## ScW4B5 (Cmcm)
r2SCAN results
formation enthalpy: -0.47 eV per atom

## BaRh3PbBi2 (R-3m)
r2SCAN results
formation enthalpy: -0.23 eV per atom

## perovskite NaMoO3
PBE results
formation enthalpy: -2.02 eV per atom

## NaAgZr2F11 (P-1)
PBE results
formation enthalpy: -3.10 eV per atom